DFT results

I₅In₂Tl₃ (C2/m) by HISS (remark: doubtful) → electron effective mass 0.30 electron masses
CaCoH₆Li (F4̄3m) by LAK → electron effective mass 0.75 electron masses
Ti2WPd3Ge3 (Amm2), neutral Pd vacancy (site 1 of 2), 36-atom cell, from the pure elements by DFT-HSE06 (remark: doubtful: it includes the strain energy of another functional's geometry) → formation energy 1.57 eV
CsORb(112̄0) surface (R3m), thickness t = 6.2 Å by DFT-PBEsol → calculated band gap 0.72 eV